{"formula": "Co4Ni", "sg": "Immm, No. 71", "xc": "GGA-PBEsol", "net magnetization [μB per atom]": 1.41}
{"formula": "ScFe4Ga", "sg": "F-43m, No. 216", "case": "tetrahedral spin order", "xc": "HSE06", "net magnetization [μB per atom]": 0.00}
{"formula": "Fe9CoPt2", "sg": "C2/m, No. 12", "case": "+3% isotropic strain within the (001) plane", "xc": "GGA-PBEsol", "net magnetization [μB per atom]": 2.27}
{"formula": "Ti3MoRu3Co", "sg": "P4mm, No. 99", "case": "+3% biaxial (100) strain at constant perpendicular cell length", "xc": "HSE06", "net magnetization [μB per atom]": 0.31}
{"formula": "Mg2MnPN4", "sg": "Fmm2, No. 42", "xc": "vdW-DF-C09", "net magnetization [μB per atom]": 0.00}
{"formula": "Fe6GaGe", "sg": "P-6m2, No. 187", "case": "-3% isotropic strain within the (0001) plane", "xc": "r²SCAN", "net magnetization [μB per atom]": 1.81}
{"formula": "MnCo2Al3", "sg": "P4/mmm, No. 123", "xc": "GGA-PBEsol", "net magnetization [μB per atom]": 0.30}
{"formula": "CrPt6Ga", "sg": "P4/mmm, No. 123", "xc": "OFR2", "net magnetization [μB per atom]": 0.33}
{"formula": "Ta4IrRhCo2", "sg": "Amm2", "case": "on the lattice of Zr4IrRhCo2", "xc": "HISS", "net magnetization [μB per atom]": 0.51}
{"formula": "K2ZnCoH6", "sg": "P-3m1, No. 164", "xc": "r²SCAN", "net magnetization [μB per atom]": 0.10}
{"formula": "Hf2MnPt9", "sg": "P4/mmm, No. 123", "case": "ferromagnetic (110) planes stacked antiferromagnetically", "xc": "HSE06", "net magnetization [μB per atom]": 0.00}
{"formula": "Fe6GaTl", "sg": "P4/mmm, No. 123", "case": "-0.75% isotropic strain within the (001) plane", "xc": "r²SCAN", "net magnetization [μB per atom]": 1.89}
{"formula": "VTe", "sg": "Cmcm, No. 63", "xc": "HSE06", "net magnetization [μB per atom]": 0.00}
{"formula": "Pb2MnO3", "sg": "P-3m1", "xc": "r²SCAN", "net magnetization [μB per atom]": 0.67}
{"formula": "TiCo", "sg": "Pm-3m, No. 221", "case": "+2% biaxial (110) strain at constant perpendicular cell length", "xc": "rev-vdW-DF2", "net magnetization [μB per atom]": 0.35}
{"formula": "DyCu2Si2", "sg": "I4/mmm, No. 139", "case": "+2% [001] uniaxial strain", "xc": "GGA-PBEsol", "remark": "doubtful: the run may have ended in a false, metastable or unconverged electronic or spin state", "net magnetization [μB per atom]": 0.95}